Simulation summary

monoclinic KMnP4O12 (C2/m) was studied in r²SCAN+U, where its energy of formation equals -2.41 eV per atom.

Within r²SCAN+U, monoclinic Na2Sr2NpO6 (C2/m) is found to have an energy of formation of -2.77 eV per atom.

Within r2SCAN, rhombohedral Zr2GeSb (R-3m) is found to have an energy of formation of -0.81 eV per atom.

CaIn5Ga (P4/mmm) was studied in r2SCAN, where its energy of formation equals -0.21 eV per atom.